Computed values

RPBE predicts that an isolated Au adatom at the B-type step (triangular microfacet) on Ti(0001) (remark: the same calculation in r2SCAN+rVV10 missed its lab check on metal adatoms) has an adsorption energy of the adatom attached to the step from the lower terrace, free-atom reference (negative = bound) of -3.865 eV.